DFT-r2SCAN predicts that a Zn atom (bonded to 3 O; to 4 O without the defect; 2.45 Å from the defect) at an O vacancy holding two H (charge +2; as one H on metal and a hydroxyl; the missing O was bonded to 1 Ga and 2 Zn; nearest metals Ga at 1.8 Å, Zn at 2.5 Å, Zn at 2.8 Å, In at 3.1 Å and Ga at 3.7 Å) in reduced-density amorphous InGaZnO4 (ρ = 4.75 g cm⁻³) (remark: not checked against measurements; a learned potential made the glass; without the cell's charged background, about 0.2 eV higher per unit of positive charge; with the core hole its sign may differ) has an initial-state Zn 1s binding-energy shift (relative to its element's mean in the defect-free film) of 0.94 eV and an initial-state Zn 1s binding-energy shift (relative to the same atom without the defect) of 1.10 eV.